Compound	Symmetry	System	Functional	Surface formation energy [J/m²]
HoIr	Pm-3m	(111) surface	r2SCAN	1.79